First-principles data

Within PBEsol (partly with r²SCAN force constants) + T-matrix and Boltzmann transport, Sn on C's site in 3C-SiC in F-43m (charge +2, 2 unpaired electrons, no free-carrier scattering) (remark: the same calculation in r2SCAN missed its lab check on dopants that give free carriers; the defect's scattering is probably a little low; leaves out scattering by the defect's spin or reorientation; may not be converged in the phonon mesh; rough, as its electronic state depends on the k-points) is found to have a lattice thermal conductivity at 300 K for a defect concentration of 1 × 10¹⁷ cm⁻³ of 478 W/(m K), a κph (T = 300 K, n_def = 1 × 10¹⁸ cm⁻³) of 448 W/(m K), a κph (T = 300 K, n_def = 1 × 10¹⁹ cm⁻³) of 327 W/(m K) and a κph (T = 300 K, N_def = 1 × 10²⁰ cm⁻³) of 139 W/(m K).